Calculated properties

Within DFT (r2SCAN), an O atom (bonded to 3 Zn; 2.91 Å from the defect) at an O vacancy with one H 3.7 Å away (charge -1; as H on metal; the missing O was bonded to 4 Zn; the metals nearest to the vacant site are Zn at 1.3 Å, Zn at 1.7 Å, Zn at 1.7 Å, Zn at 2.8 Å and In at 3.3 Å) in amorphous In-Zn-O with In:Zn = 1:3 (remark: such values missed their lab check; a learned potential made the glass; it may ionize in a larger cell; metals trap two of the electrons, and in HSE06 such forms are almost never as stable as charge +1; includes a lasting rearrangement of the glass) is found to have a NQCC C_Q for ¹⁷O of -2.75 MHz and a η<sub>Q</sub> of 0.63. Within ωB97M-V//ωB97X-D3(BJ), the gas-phase protolysis NbClF4 + HCl → NbCl2F3 + HF (remark: this method missed its lab check on transition metals' reaction enthalpies) is found to have an enthalpy of reaction at 298 K of 32.3 kJ/mol, a ΔG<sub>rxn</sub> (100 °C, 1 bar) of 33.3 kJ/mol, a ΔG<sub>rxn</sub> (200 °C, 1 bar) of 33.6 kJ/mol, a ΔG<sub>rxn</sub> (300 °C, 1 bar) of 33.9 kJ/mol and a ΔG<sub>rxn</sub> (400 °C, 1 bar) of 34.2 kJ/mol. Within HSE06 on r2SCAN geometries, an O atom (bonded to 4 Zn; 3.80 Å from the defect) at interstitial H (charge -1; as a hydroxyl; nearest metals Zn at 2.5 Å, Zn at 2.5 Å, Zn at 2.5 Å, Zn at 2.8 Å and Ga at 3.2 Å) in amorphous InGaZnO_x (In/Ga/Zn molar ratio 1/1/4) (remark: such values missed their lab check; a learned potential made the glass; it may ionize in a larger cell; metals trap two of the electrons, and in HSE06 such forms are almost never as stable as charge +1) is found to have a NQCC C_Q for ¹⁷O of 2.00 MHz. Within DFT (PBEsol), Ta at the coincidence interface of Ir(111) with Ta-terminated WC-type TaN(0001) (one solute atom per 1.02 nm², matched at 16:13 surface cells, rotated by 13.9°, TaN strained by 2.7% and 2.7%) (remark: the same calculation in r2SCAN missed its lab check; an idealized interface, with no sites tried inside the TaN; the conductor would break within itself first) is found to have a free-surface minus interface segregation energy per solute atom (Rice-Wang, negative = embrittling), with the solute on the Ir fracture surface of -0.31 eV. SiCl4 adsorbed on Si-terminated PtSi(011) (axes b < a < c) precovered with 3.8 CH2CHCH2 per nm² (1.58 nm² cell) was studied in optB88-vdW//rev-vdW-DF2 (remark: the same calculation in rev-vdW-DF2 missed its lab check on clean surfaces), where its binding energy to the surface (negative if bound) equals -0.68 eV and its ΔE<sub>ads</sub> relative to the clean surface (positive = weaker adsorption) equals -0.17 eV. A surface C atom (bonded to 3 H, and to N of the adsorbate; 0.8 Å above the adsorbate-free surface's top heavy atom) beside reacted NH3 (split into CH5N (with CH3 from the slab, with no bond to the surface) and H (on O)) on α-cristobalite SiO<sub>2</sub>(101) surface with 4.9 OCH<sub>3</sub> groups per nm² (surface concentration Γ = 0.61 nm⁻²) was studied in PBEsol ΔSCF on r2SCAN+rVV10 geometries (remark: its lab check passed, but had no case like this; other products may be lower), where its C 1s binding energy (referenced to the vacuum level of the adsorbate-free surface, calibrated to one measured line) equals 290.78 eV. Within harmonic transition-state theory on r2SCAN+rVV10//rev-vdW-DF2, the reaction Ni(CH2CHCH2)(Cp)* → Ni(CH2CHCH2)* + (Cp)* on Ni-terminated δ-Ni2Si(100) (axes b < a < c) precovered with 1.9 CH2CHCH2 per nm² (1.05 nm² cell) (remark: the same calculation in rev-vdW-DF2 missed its lab check on clean surfaces' barriers; the layer rearranges into a higher form than its reference, and a lower one may exist; an adsorbate's ring lies on the surface, and has nearly left its metal; may be too fast, as any rise to the separated fragments isn't counted) is found to have a 200 °C forward rate constant, log10(k/s⁻¹) of 10.4, a 300 °C forward rate constant, log10(k/s⁻¹) of 10.9 and a 400 °C forward rate constant, log10(k/s⁻¹) of 11.2. Within ωB97X-D3(BJ), the gas-phase reactant complex of SnCl<sub>2</sub> + CH<sub>3</sub>C(O)OH -> Sn(CH<sub>3</sub>C(O)O)Cl + HCl (protolysis) (calculated as a singlet) is found to have a d(Sn–Cl) for the bond broken by the reaction of 2.45 Å, a Mayer bond order (MBO) of the Sn–Cl bond cleaved during the reaction of 0.77, a d(H–O) for the bond broken by the reaction of 1.00 Å, a Mayer bond order (MBO) of the H–O bond cleaved during the reaction of 0.86, a separation of the tin and oxygen atoms between which the reaction forms a bond of 2.28 Å and a MBO(Sn–O) for the bond formed during the reaction of 0.32. Within DFT (r2SCAN), molybdenum replacing silicon at the carbon-core 90° Shockley partial basal dislocation in silicon carbide (P6<sub>3</sub>mc, no. 186) (4H polytype, Burgers vector 1/3⟨1-100⟩, line along ⟨11-20⟩, glide plane (0001), core structure: glide set, with the double-period reconstruction, one defect per 12.3 Å of line) (remark: this method missed its lab check in Si; an electronic state is unsure) is found to have a defect–dislocation interaction energy, attraction counted as positive, Fermi energy 0.48 eV above the valence band edge of 1.33 eV and a defect–dislocation interaction energy, attraction counted as positive, Fermi energy 2.4 eV above the valence band edge of 2.55 eV. Within r2SCAN+rVV10, one He atom in La<sub>2</sub>Si<sub>2</sub>O<sub>7</sub> in the amorphous state (energetically preferred site in one glass model, centered 2.72 Å from the nearest atom of the unperturbed network, closest approach He–O at 2.74 Å, guest at rest) (remark: a learned potential made the glass) is found to have a highest harmonic eigenfrequency of the guest with the glass immobilised of 220 cm⁻¹ and a guest harm. vib. freq. (2nd highest, glass fixed) of 160 cm⁻¹. Within transition-state theory on r2SCAN+rVV10 with RPBE's prefactor, an isolated Zr adatom at a close-packed step edge of Ni(100) (remark: this method missed its lab check on barriers; the adatom is metastable, as it's lower once it enters or rearranges the surface) is found to have an on-terrace surface-diffusion hopping rate per path at 25 °C of 17000 s⁻¹, an on-terrace surface-diffusion hopping rate per path at 100 °C of 710000 s⁻¹, an on-terrace surface-diffusion hopping rate per path at 250 °C of 5.1e+07 s⁻¹ and an on-terrace surface-diffusion hopping rate per path at 400 °C of 5.4e+08 s⁻¹. Within hybrid DFT (HSE06), H_i point defect near the interface of a-HfO<sub>2</sub> on a-In<sub>2</sub>O<sub>3</sub> (within amorphous HfO<sub>2</sub>, 2.1 Å off interface 1, attached to 1 O in charge state q = +1, to 2 Hf and 1 In in charge state q = -1) (remark: one site in one model; its depth differs with its charge) is found to have a net magnetic moment (spin only) in charge state -1 of 0.00 μ_B, a d(H–In), shortest bond of the H atom, q = -1 of 1.932 Å and an IAO charge of the H atom, charge state -1 of -0.26 e. The reaction SiCl3* → SiCl2* + Cl* (further dissociation; following Si2Cl6 → SiCl3* + SiCl3*; the grafted Si is bonded to one O of the surface; SiCl3 = trichlorosilyl) on bare monoclinic HfO<sub>2</sub>(-111) (1.31 nm² simulation cell) was studied in rev-vdW-DF2//r2SCAN+rVV10 (remark: not checked against measurements), where its activation barrier equals 0.80 eV and its activation energy of the reverse reaction equals 0.70 eV. An In atom (neighbours O at 2.08, 2.09, 2.11, 2.12 and 2.30 Å; nearest metal Zn at 3.08 Å; 4.62 Å from the defect) at an O vacancy holding one H (charge 0; as H on metal; the missing O was bonded to 1 In, 1 Ga and 1 Zn; nearest metals Ga at 1.7 Å, Zn at 2.2 Å, In at 2.3 Å, Ga at 2.8 Å and Ga at 3.3 Å) in low-density a-InGaZnO<sub>4</sub> model with ρ = 5.53 g·cm⁻³ was studied in LAK on r2SCAN geometries (remark: a learned potential made the glass; it may ionize in a larger cell; this form is never the stable one in HSE06), where its s-like net spin within the atom's PAW radius equals 0.005 electrons, its atomic p spin population (PAW sphere) equals 0.000 electrons and its local d spin magnetization in the PAW sphere equals 0.000 electrons. Within DFT (PBEsol), the H–vacancy complex (H<sub>i</sub>–V<sub>W</sub>) in tungstenite (tungsten disulfide) (P6<sub>3</sub>/mmc, no. 194) (2H polytype, at the measured lattice, charge -1, Cs symmetry, local vibrational mode: the 2nd highest of 3, a bend or wag of H across its bond to S) (remark: the ground state's spin is unsure) is found to have a harm. freq. of 665 cm⁻¹. gaseous InMe(OMe)2 (name: dimethoxo(methyl)indium) was studied in binary-encounter-Bethe (BEB) theory on G0W0 levels//ωB97X-D3(BJ) (remark: not checked against measurements), where its total electron impact ionisation cross-section at 70 eV equals 17.4 Å², its total electron impact ionisation cross-section at 100 eV equals 17.3 Å², its total electron impact ionisation cross-section at 200 eV equals 14.3 Å², its total electron impact ionisation cross-section at 500 eV equals 8.73 Å² and its total electron impact ionisation cross-section at 1000 eV equals 5.39 Å². Within r2SCAN+rVV10 on rev-vdW-DF2 geometries, an ordered monolayer of the phosphonic acid C18H39O3P (R-PO(OH)2 → RPO3H* + H*, R = octadecyl, H* on a surface anion) on bare rutile GeO2(110) (remark: not checked against measurements; sensitive to the slab's thickness; a small difference, which magnifies errors; at one density or more, not every molecule is bonded to the surface; at one density or more, protons moved, so the layer isn't quite the equation's product) is found to have a grafting energy per additional molecule between grafting densities of 3.74 and 4.20 nm⁻² (negative = favourable) of -2.2 eV. Within harmonic transition-state theory on r2SCAN+rVV10//rev-vdW-DF2, dissociation of adsorbed Si<sub>3</sub>H<sub>8</sub> into adsorbed SiH<sub>3</sub>SiH<sub>2</sub> and SiH<sub>3</sub> on the Si-terminated (112) surface of tetragonal WSi<sub>2</sub> carrying 4.0 N(CH<sub>3</sub>)<sub>2</sub> per nm² (periodic surface cell of 1.24 square nanometres) (remark: the same calculation in rev-vdW-DF2 missed its lab check on clean surfaces' barriers) is found to have a 200 °C forward rate constant, log10(k/s⁻¹) of -6.9, a 300 °C forward rate constant, log10(k/s⁻¹) of -3.8, a 400 °C forward rate constant, log10(k/s⁻¹) of -1.7, a base-10 logarithm of the per-site reverse rate constant in s⁻¹ at 300 °C and unit coverages of -8.4 and a log10(reaction probability per collision from the gas) at 300 °C, site blocking by the layer ignored of -16.9. Mg migration by the interstitial mechanism in MoN (Pnma) (axes b < c < a) was studied in optB86b-vdW on r2SCAN geometries (remark: not checked against measurements; the perfect host can distort, which makes this less sure), where its migration energy along [010] equals 2.18 eV, its barrier to long-range 3D migration equals 2.74 eV and its transition-state solution energy of Mg, highest saddle, vs. elemental bulk Mg equals 9.19 eV. Interstitial Pd in cadmium telluride was studied in r2SCAN+rVV10 with HSE06 band edges (remark: a lower state may be missing), where its zero-phonon energy for electron capture at a centre of charge +1 equals 1.24 eV, its Franck–Condon relaxation energy on electron trapping by the +1 charge state equals 0.14 eV, its mean phonon energy ħω for electron capture at q = +1 equals 15 meV, its lower bound on the HR factor for electron capture at charge +1 equals 9.0, its classical activation energy for non-radiative electron capture by a centre of charge +1 equals 2.25 eV and its emission linewidth at 300 K for electron capture by the +1 charge state equals 0.20 eV. Within DFT (PBEsol), a (110) superlattice of perovskite CaTiO3 and CaZrO3 (1 and 1 cation planes in turn, stress-free) (remark: not checked against measurements) is found to have an energy with respect to 0.5 CaTiO<sub>3</sub> + 0.5 CaZrO<sub>3</sub> in their perovskite phases of 78.8 meV per formula unit. the aqueous oxidation of the Si-Ge bond of SiH2-Ge on an edge of a ten-atom cage cut from silicon and capped with H, as on a (100) face, with Si elsewhere (a cluster model of SiGe) by H2O2 (multistep oxidation in 1 M etchant with 3 extra explicit solvent waters) was studied in ωB97M-V/SMD//B3LYP-D4 (remark: this method missed its lab check; ωB97M-V's barriers for Ge and SiGe are far above those from measured etch rates), where its gas-phase electronic contribution to ΔG‡ at 25 °C equals 43.7 kJ/mol, its continuum solvation correction ΔΔG_solv to the free-energy barrier at 25 °C equals 22.0 kJ/mol, its contribution of the zero-point energy change to the free energy of activation at 25 °C equals -6.3 kJ/mol, its thermal correction to ΔH‡ at 25 °C (ZPE not included) equals -2.4 kJ/mol and its −TΔS‡ at 25 °C equals 59.5 kJ/mol. Interstitial S in IrO2 (P42/mnm) (most stable site, S takes a site of O and pushes that atom out, S next to 1 O, host O displaced off the lattice sites) was studied in DFT (r2SCAN), where its ħω_min of the three S normal modes (frozen host) equals 63 meV, its ħω_2 of S in the frozen host (ω<sub>1</sub> ≤ ω<sub>2</sub> ≤ ω<sub>3</sub>) equals 66 meV and its ħω_max of the three S modes (fixed host) equals 75 meV. a single Cl adatom on bare rutile TiO2(110) was studied in transition-state theory on r2SCAN+rVV10 (remark: this method missed its lab check on barriers; the search for paths was incomplete; may depend on the cell and k-mesh; depends on the slab's thickness), where its hopping rate per path in the second easiest direction at 25 °C equals 0.0012 s⁻¹, its hopping rate per path in the second easiest direction at 100 °C equals 1.5 s⁻¹, its hopping rate per path in the second easiest direction at 250 °C equals 4800 s⁻¹ and its hopping rate per path in the second easiest direction at 400 °C equals 420000 s⁻¹.